| crystal | case | theory | remark | isotropic ¹⁷⁷Hf hyperfine coupling a [MHz] | axial ¹⁷⁷Hf hyperfine coupling b (A∥ = a + 2b) [MHz] |
|---|---|---|---|---|---|
| m-hafnium oxide | (Li_i–Si_Hf) defect complex, charge 0, spin 1/2, about C1 symmetry, nucleus: Hf with 7 O at 2.04 to 2.24 Å, 3.37 Å from the atom with the most spin | HSE06 hybrid DFT | this charge is never the stable one; the isotropic part lacks core polarization | 13.0 | 0.97 |